{"formula": "α-quartz SiO2(10-10) with 7.6 vicinal silanols per nm²", "case": "etch step (*O)3Si(OH) + HF(g) + H2O(g) → (*O)3SiF + H2O(g) + H2O(g) (HF replacing OH, with H2O as the proton's relay), 1.31 nm² cell", "xc": "HSE06-D3(BJ)//r2SCAN+rVV10 with a ωB97M-V cluster correction", "remark": "not checked against measurements", "co-adsorption energy of the two reactant molecules (negative if bound) [eV]": -1.25, "E(separated products) − E(separated reactants) [eV]": 0.05, "energy of the adsorbed products relative to the separated reactants [eV]": -1.33, "ΔE_des for removal of both gas-phase products [eV]": 1.38}